Crystal  Functional  Vibrational zero-point energy change accompanying adsorption [eV]  sum of net atomic Bader charges over the adsorbate [e]  Δφ on adsorption at 1.12 nm² per adsorbate [eV]  Highest adsorbate normal-mode frequency (harmonic approximation) [cm-1]
SiCl4 on the (110) surface of molybdenum  rev-vdW-DF2  0  -0.22  -0.77  566